Simulation summary

| Crystal | Symmetry | Case | Theory | Remark | Result |
|---|---|---|---|---|---|
| surface reaction CH2C(O)CHC(CH2)O_ads → CH2C(O)CHC(CH)O_ads + H_ads on RuAl(110), Al/Ru termination | - | - | RPBE//rev-vdW-DF2 | - | barrier height from the adsorbed reactant to the transition state 0.22 eV |
| Co | Fm-3m | pair of substitutional titanium (replacing cobalt) and interstitial carbon atoms, cell with 108 lattice sites, defect–defect distance 3.92 Å, 1 bridging host atom, C 6-fold coordinated to Co | PBEsol on rescaled r2SCAN geometries | not checked against measurements | E_b (positive if bound) -0.040 eV |
| Cu | Fm-3m | pair of substitutional cobalt (replacing copper) and interstitial carbon atoms, supercell with 108 lattice sites | PBEsol on rescaled r2SCAN geometries | not checked against measurements; the functionals find different magnetic states; only an order of magnitude, with no vibrational entropy | log₁₀ K_pair at 100 °C (dilute-limit equilibrium ratio of pair concentration to the product of isolated-solute concentrations, all per host atom) 14.3; log₁₀ K_pair at 400 °C (dilute-limit equilibrium ratio of pair concentration to the product of isolated-solute concentrations, all per host atom) 8.3 |
| an O vacancy holding one H in amorphous Ga-Sn-Zn oxide (Ga:Sn:Zn = 1:2:4) | - | - | DD-PBE0 | a learned potential made the glass; not checked against measurements; some of its traps are shallow in r2SCAN, and may ionise in a larger cell; at some sites another trap is over 1 eV lower | site-to-site standard deviation of the +1/-1 thermodynamic transition level 0.24 eV; site-to-site variation (standard deviation) of the +1/-1 level, after any energetically favourable hop at each charge 0.28 eV |
| clean anatase TiO2(101) surface | - | surface Ti atom (bonded to 5 O; 4.5 Å below the adsorbate-free surface's top heavy atom) beside reacted XeF2 (split into Xe (with no bond to the surface) and 2 × F (on Ti)), areal coverage of 0.86 per square nanometer | r2SCAN ΔSCF on r2SCAN+rVV10 geometries | its lab check passed, but had no case like this; other products may be lower; less sure for a transition metal in a compound | ΔE_B(Ti 2p3/2) relative to the substrate line -0.17 eV; initial-state contribution to the substrate-referenced titanium 2p3/2 binding-energy shift -0.22 eV; Ti 2p3/2 core-level shift from the substrate line (final-state part only) 0.05 eV |
| ordered Mg0.75Cd0.25Te | P-43m | Be substituting for Mg (Be_Mg), alloy with an ordered atomic arrangement | hybrid DFT (HSE06) | - | only stable charge state q 0.00 e |
| monoclinic HfO2(-111) hydroxylated to 2.3 terminal OH/nm² and 2.3 bridging OH/nm² | - | reaction O-H* + O-Mg(C5H5)* → (O)2Mg* + CpH (later ligand exchange; following O-H* + MgCp2 → O-Mg(C5H5)* + CpH; the grafted Mg is bonded to two O and one OH of the surface), lateral cell size 1.31 nm² | rev-vdW-DF2//r2SCAN+rVV10 | r2SCAN+rVV10 missed its lab check on barriers | reaction barrier 1.05 eV; transition-state energy relative to the adsorbed products 0.02 eV; overall kinetic barrier (largest E_later − E_earlier over all pairs of states, counting desorption) 2.18 eV |
| near-interface O vacancy in polar-face SiO2/4H-SiC interface model 3 | - | 0.6 Å into the amorphous SiO2 from interface 2, the C face, (000-1), of 4H-SiC against SiO2, at a site bonded to 1 C + 1 Si, Fermi level at the VBM of 4H-SiC, against O2 molecules | DFT (r2SCAN) | one site in one model; not converged with the cell's size; not checked against measurements | formation energy, charge state 0 2.11 eV |
| reaction Rh(MeCp)(chd)* → Rh(MeCp)* + chd* on Rh(111) precovered with 5.7 NH per nm² | - | 1.57 nm² cell, chd: 1,3-cyclohexadiene | RPBE//rev-vdW-DF2 | DFT didn't follow the whole path | apparent activation energy relative to the gas-phase reactant 1.88 eV |
| surface obtained by adding 0.8 HBr units per nm² to clean Ge(100) with p(2×2) dimer buckling | - | recoil ejection of Br from the surface, 3.839 eV primary knock-on atom Br in the topmost position, 1 Br–Ge bond to the slab, directed along the normal toward vacuum, 1.28 nm² cell, 0 K, one simulation | r2SCAN molecular dynamics | - | upward displacement of the Br atom at 18.39 fs 0.54 Å; upward displacement of the Br atom at 38.19 fs 1.04 Å; upward displacement of the Br atom at 60.19 fs 1.50 Å; upward displacement of the Br atom at 90.99 fs 2.03 Å; upward displacement of the Br atom at 126.19 fs 2.51 Å |
| the reaction HI* → H* + I* on Ru(0001) precovered with 1.9 (Cp) per nm² | - | 1.59 nm² cell | harmonic transition-state theory on RPBE//rev-vdW-DF2 | - | log10 k_fwd (s⁻¹) at 200 °C 11.1; log10 k_fwd (s⁻¹) at 300 °C 11.4; log10 k_fwd (s⁻¹) at 400 °C 11.6; log10 of the reverse rate constant in s⁻¹ at 300 °C, per site at unit coverages -7.5 |
| bixbyite Sc2O3 | - | vacancy-Sn pair (Va_Sc–Sn_Sc), at the lowest point of the migration energy curve | DFT (PBEsol) | a rival form or path lies close; not checked against measurements | lowest principal value of the defect elastic dipole, q = -2, Fermi energy at the valence-band maximum (expansion positive) 6.7 eV; P_2 (principal elastic dipole components ordered P_1 ≤ P_2 ≤ P_3, positive = expansive), q = -2, E_F = E_VBM 7.0 eV; largest principal value of the elastic dipole tensor in charge state -2 with the Fermi level at the VBM (positive for lattice expansion) 14.6 eV |